crystal  symmetry  system  functional  remark  result
polar orthorhombic hafnium oxide  Pca2_1, orthorhombic  Ag_{Hf} center  HSE06  -  lower limit of the stable charge states -3 e
melt-quenched amorphous InGaZnO4 (quench rate 3 K/ps)  -  O atom (bonded to 1 Ga and 2 Zn; 2.99 Å from the defect) at an O vacancy holding one H (charge -1; as H on metal; the missing O was bonded to 1 Ga and 3 Zn; nearest metals Zn at 2.0 Å, Ga at 2.0 Å, In at 2.1 Å, Zn at 2.8 Å and Ga at 2.9 Å)  r2SCAN  such values missed their lab check; a learned potential made the glass; metals trap two of the electrons, and in HSE06 such forms are almost never as stable as charge +1  nuclear quadrupole coupling constant C_Q of ¹⁷O 3.71 MHz; EFG asymmetry parameter η 0.52
the reaction cyclo[C(C(C)(CH2))CHCHCCHCH]* → cyclo[C(C(C)(CH))CHCHCCHCH]* + H* on Ru(10-11)  -  -  harmonic transition-state theory on optB88-vdW//rev-vdW-DF2  the same calculation in rev-vdW-DF2 missed its lab check on barriers  log10 k_fwd (s⁻¹) at 200 °C 5.2; log10 k_fwd (s⁻¹) at 300 °C 6.6; log10 k_fwd (s⁻¹) at 400 °C 7.6; log10(k_rev/s⁻¹) at 300 °C, per site at unit coverages 6.0
α-cristobalite SiO2(101) surface with 4.9 single silanol groups per nm²  -  N atom (in C6H20HfN3O3Sn; bonded to 2 C, Sn and Hf) of the adsorbed product of the step Hf-O-H* + Sn(NMe2)4 → Hf-O-Sn(NMe2)3* + HNMe2 (earlier: HfCl4 binds at O-H and loses Cl as HCl, then H2O replaces the grafted group's Cl with OH, releasing HCl (three times)), at a coverage of 0.61/nm²  HSE06 ΔSCF on r²SCAN+rVV10 geometries  not checked against measurements; the product may have lower forms  N 1s core-electron binding energy shift (ΔCEBE) relative to N attached to 2 C and one Sn in gaseous Sn(N(CH3)2)4 1.26 eV